DFT results

Compound, Space group, System, Functional, Remark, Valence band maximum below the vacuum level [eV]
(100) Cs5FeO4 surface, "P21/c, no. 14", "terminated by Cs over O and Cs, from the bulk band edges", r2SCAN+U+rVV10, "The ionisation energy lies outside the usual range, so it may be wrong", 1.38